{"formula": "monoclinic SSb2Te2", "sg": "Cm, monoclinic", "case": "neutral interstitial sulfur, 30-site supercell, all Δμ = 0 relative to the elemental phases", "xc": "mBEEF", "remark": "doubtful: it includes the strain energy of another functional's geometry", "formation energy E_f [eV]": 1.2}
{"formula": "Mg4Au3Cu", "sg": "R-3m", "case": "neutral Cu vacancy, 32-atom cell, from the pure elements", "xc": "PET-OMat-S (machine-learned potential)", "formation energy E_f [eV]": 0.1}
{"formula": "tetragonal Mo4V5", "sg": "I4/mmm, tetragonal", "case": "neutral molybdenum-on-vanadium antisite (next to 4 Mo and 4 V), 27-atom supercell, Mo-rich conditions", "xc": "DFT (PBEsol)", "formation energy E_f [eV]": -0.4}
{"formula": "rhombohedral BSeTa", "sg": "R-3m, rhombohedral", "case": "neutral tantalum monovacancy, 24-site supercell, all Δμ = 0 relative to the elemental phases", "xc": "HSE06+D3(BJ)", "remark": "doubtful: it includes the strain energy of another functional's geometry", "formation energy E_f [eV]": 6.1}
{"formula": "triclinic CdHgSe3Zn", "sg": "P1, triclinic", "case": "neutral cadmium-on-mercury antisite (site 1 of 2), 24-site supercell, all Δμ = 0 relative to the elemental phases", "xc": "HSE06 hybrid DFT", "remark": "doubtful: it includes the strain energy of another functional's geometry", "formation energy E_f [eV]": -0.9}
{"formula": "tetragonal Ga4La2Pd3Sn", "sg": "P-4m2, tetragonal", "case": "neutral interstitial gallium, 30-site supercell, all Δμ = 0 relative to the elemental phases", "xc": "r2SCAN meta-GGA", "formation energy E_f [eV]": 0.9}
{"formula": "monoclinic ordered SnPtS2.5Se1.5", "sg": "Pm, monoclinic", "case": "neutral selenium monovacancy (site 2 of 3), 24-site supercell, all Δμ = 0 relative to the elemental phases", "xc": "HSE06+D3(BJ)", "remark": "doubtful: it includes the strain energy of another functional's geometry", "formation energy E_f [eV]": 2.6}
{"formula": "cubic Cr4GaNiS8", "sg": "F-43m, cubic", "case": "neutral nickel-on-chromium antisite, 28-site supercell, all Δμ = 0 relative to the elemental phases", "xc": "r2SCAN meta-GGA", "remark": "doubtful", "formation energy E_f [eV]": 1.2}